Simulation summary

With r²SCAN, we obtain for Ba2Ga3Si [P-6m2] a L* (CIELAB colour) of 69, a CIELAB a* of -4, a CIELAB b* of -8 and a chroma C* of 9. With r²SCAN, we obtain for Zn2GaAl8 [C2/m] a width of the photon-energy range with hyperbolic dispersion of 0.00 eV and a mean ε2 over 800–2500 nm (interband only, no Drude term) of 55. Calculations on V2Fe3Si [P63/mmc] with r²SCAN yield a resistivity–mean free path product along the worst axis of 23.1 ×10⁻¹⁶ Ω m². With r²SCAN, we obtain for Zr6Sn2C [Fm-3m] a Re εr at 633 nm wavelength of 8.0 and an imaginary permittivity ε″ at 633 nm of 19. With r2SCAN+SOC, we obtain for CaCu3Ga2Sb2O12 [Pn-3] a spin magnetization of 0.17 T. Calculations on LaPd2ZnGa [I-4m2] with r²SCAN (remark: elastically unstable) yield a second-order elastic constant C11 of 125 GPa, a second-order elastic constant C12 of 76.4 GPa, a second-order elastic constant C13 of 96.4 GPa, a second-order elastic constant C33 of 126 GPa, a second-order elastic constant C44 of 22.9 GPa and a second-order elastic constant C66 of -4.2 GPa. With r²SCAN, we obtain for Mn21Ga2C6 [C2] a nearest-neighbour Mn–C distance of 2.08 Å, a Mn–Mn nearest-neighbor distance of 2.39 Å and a nearest-neighbour Mn–Ga distance of 2.51 Å. With r²SCAN, we obtain for Sr3In8Sn3 [Immm] a ⟨V_Bader⟩(Sr) of 21.7 Å³, a ⟨V_Bader⟩(In) of 30.5 Å³ and a ⟨V_Bader⟩(Sn) of 32.3 Å³.